Calculated properties

Q: What does DFT-PBEsol give for the band of the Si-O stretch of OH bonded to Si (2 modes per cell) at the reacting site after the step Hf-O-H* + SiH(NMe2)3 → Hf-O-SiH(NMe2)2* + HNMe2 (earlier: HfCl4 binds at O-H and loses Cl as HCl, then H2O replaces the grafted group's Cl with OH, releasing HCl (three times)) on alpha-cristobalite SiO2 (101) surface carrying 4.9 × 10¹⁴ single silanols/cm² (cell area 1.6 nm²) (remark: such values missed their lab check in r2SCAN+rVV10; the product may have lower forms)?
A: The intensity-weighted band centre (harmonic) is 953 cm^-1.

Q: What does DFT-PBEsol give for the band of the bend of SiH bonded to three Si (2 modes per cell) at the reacting site after the step SiH2Cl2(g) → SiHCl2* + H* (at an adatom and the nearest rest atom (bare Si and bare Si)) on clean Si(111)-(2×2) adatom surface (cell area 1.5 nm²) (remark: the product may have lower forms)?
A: The intensity-weighted band centre (harmonic) is 589 cm^-1.

Task: estimate the DFT-PBEsol result for the band of the antisymmetric Si-C stretch of CH3 bonded to Si (mixed with the rock of CH3 bonded to Si; 2 modes per cell) at the reacting site after the step O-H* + SiMe3(NMe2) → O-SiMe3* + HNMe2 on amorphous InGaZnO4 surface model (OH coverage = 6.9 nm⁻²) (cell area 1.2 nm²) (remark: such values missed their lab check in r2SCAN+rVV10; one small patch, and a learned potential made the glass; the product may have lower forms).
Answer: intensity-weighted band centre (harmonic) 657 cm^-1

Q: What does r2SCAN+rVV10 give for the band of the bend of OH bonded to two Hf (the 4th highest in wavenumber of 5 such; one mode per cell) at the reacting site before the step O-H* + RuCp2 → O-Ru(C5H5)* + CpH on (-111) facet of monoclinic HfO2 hydroxylated to 2.3 terminal and 2.3 bridging OH sites per nm² (cell area 1.3 nm²) (remark: such values missed their lab check in r2SCAN+rVV10)?
A: The band position (harmonic approximation) is 721 cm^-1 and the harmonic wavenumber after deuteration (H → D) is 533 cm^-1.

Q: What does r2SCAN+rVV10 give for the band of the Hf-O stretch of OH bonded to Hf and two La (mixed with the skeletal bend at La bonded to eight O; one mode per cell) at the reacting site before the step O-HfCl3* + H2O → O-HfCl2(OH)* + HCl (earlier: HfCl4 binds at O-H and loses Cl as HCl) on hydroxylated h-La2O3(0001) slab carrying 10.0 OH groups per nm² (cell area 1.2 nm²) (remark: such values missed their lab check in r2SCAN+rVV10; one of several forms of this termination)?
A: The band position (harmonic approximation) is 470 cm^-1.

Task: estimate the DFT-PBEsol result for the band of the symmetric C-H stretch of CH3 bonded to N (one mode per cell) at the reacting site after the step SiMe3(NMe2) → SiMe3* + NMe2* on p(2×2)-O on Ru(0001) at a quarter monolayer in hcp hollows (cell area 1.0 nm²) (remark: such values missed their lab check in r2SCAN+rVV10; the product may have lower forms).
Answer: band position (harmonic approximation) 2890 cm^-1

Q: What does r2SCAN+rVV10 give for the band of the N-H stretch of hydrogen-bonded NH bonded to two Si (2 modes per cell) at the reacting site before the step O-H* + HfCl4 → O-HfCl3* + HCl on β-phase Si3N4 (0001) surface with areal densities of 6.0 OH/nm² and 6.0 NH/nm² (cell area 1.5 nm²) (remark: such values missed their lab check in r2SCAN+rVV10)?
A: The intensity-weighted band centre (harmonic) is 3406 cm^-1 and the harmonic wavenumber after deuteration (H → D) is 2488 cm^-1.

Q: What does r2SCAN+rVV10 give for the band of the antisymmetric deformation of CH3 bonded to two Mo and Pt (mixed with the antisymmetric deformation of CH3 bonded to Pt; the higher in wavenumber of 2 such; one mode per cell) at the reacting site after the step Pt(MeCp)Me3 → Pt(MeCp)Me2* + Me* on clean (110) surface of molybdenum (cell area 1.1 nm²) (remark: such values missed their lab check in r2SCAN+rVV10; other bonds also changed, which the equation doesn't show; the product may have lower forms)?
A: The band position (harmonic approximation) is 1447 cm^-1 and the harmonic wavenumber after deuteration (H → D) is 1044 cm^-1.

Task: estimate the PBEsol at r2SCAN's lattice result for P on N's site next to interstitial N in wurtzite GaN (P63mc) (charge +1, C1 symmetry, local vibrational mode: the 3rd highest of 6 found about its light atoms) (remark: may lie within the host's longitudinal optical band).
Answer: harmonic wavenumber ν̃ 733 cm^-1

Task: estimate the HSE06 at r2SCAN's lattice result for a N–P defect pair (N_O–P_Si) in zircon-type hafnium(IV) silicate (charge 0, Cs symmetry, local vibrational mode: the 2nd highest of 2, in a phonon gap) (remark: its lab check passed, but had no case like this; may lie within the host's longitudinal optical band).
Answer: harmonic wavenumber ν̃ 711 cm^-1

Task: estimate the PBEsol at r2SCAN's lattice result for Li on Al's site next to Si on Al's site in wurtzite AlN (P63mc) (charge -1, C1 symmetry, local vibrational mode: the only one, mainly a stretch of N-Si) (remark: may lie within the host's longitudinal optical band).
Answer: harmonic wavenumber ν̃ 916 cm^-1